Computed values

When HfSeS (space group C2/m) is calculated with a learned potential, which relaxed it where DFT didn't, the MLIP equilibrium volume V0 is 28.80 Å³ per atom, the formation energy ΔEf predicted by a machine-learned interatomic potential (MLIP) for its own relaxed structure is -1.606 eV/atom and the energy above the hull after geometry optimization with a machine-learning force field alone is 69 meV per atom.
When SrMo2N3 (space group R3m) is calculated with a learned potential, which relaxed it where DFT didn't, the MLIP equilibrium volume V0 is 11.42 Å³ per atom, the formation energy ΔEf predicted by a machine-learned interatomic potential (MLIP) for its own relaxed structure is -0.504 eV/atom and the energy above the hull after geometry optimization with a machine-learning force field alone is 184 meV per atom.
We ran a learned potential, which relaxed it where DFT didn't on gold zirconium nitride (AuZr3N2) (space group Cmcm) and found that its MLIP equilibrium volume V0 is 14.38 Å³ per atom, its formation energy ΔEf predicted by a machine-learned interatomic potential (MLIP) for its own relaxed structure is -1.466 eV/atom and its energy above the hull after geometry optimization with a machine-learning force field alone is 20 meV per atom.
We ran a learned potential, which relaxed it where DFT didn't on potassium barium zinc oxide (K2BaZnO3) (space group C2/m) and found that its MLIP equilibrium volume V0 is 17.98 Å³ per atom, its formation energy ΔEf predicted by a machine-learned interatomic potential (MLIP) for its own relaxed structure is -1.898 eV/atom and its energy above the hull after geometry optimization with a machine-learning force field alone is 35 meV per atom.
When potassium sodium barium oxide (K6Na4Ba2O7) (space group P-3m1) is calculated with the learned potential PET-MAD, at its own relaxed structure and not DFT's, the MLIP equilibrium volume V0 is 19.23 Å³ per atom, the formation energy ΔEf predicted by a machine-learned interatomic potential (MLIP) for its own relaxed structure is -1.547 eV/atom and the energy above the hull after geometry optimization with a machine-learning force field alone is 32 meV per atom.
When Ba3CaAl8 (space group P4/mmm) is calculated with a learned potential, which relaxed it where DFT didn't, the MLIP equilibrium volume V0 is 27.62 Å³ per atom, the formation energy ΔEf predicted by a machine-learned interatomic potential (MLIP) for its own relaxed structure is -0.263 eV/atom and the energy above the hull after geometry optimization with a machine-learning force field alone is 51 meV per atom.
We ran a learned potential, which relaxed it where DFT didn't on LaNiIn (space group P-62m) and found that its MLIP equilibrium volume V0 is 22.01 Å³ per atom, its formation energy ΔEf predicted by a machine-learned interatomic potential (MLIP) for its own relaxed structure is -0.527 eV/atom and its energy above the hull after geometry optimization with a machine-learning force field alone is -23 meV per atom.
When the Ta-Co-Ni compound TaCo2Ni (space group P4/mmm) is calculated with a learned potential, which relaxed it where DFT didn't, the MLIP equilibrium volume V0 is 11.94 Å³ per atom, the formation energy ΔEf predicted by a machine-learned interatomic potential (MLIP) for its own relaxed structure is -0.234 eV/atom and the energy above the hull after geometry optimization with a machine-learning force field alone is 16 meV per atom.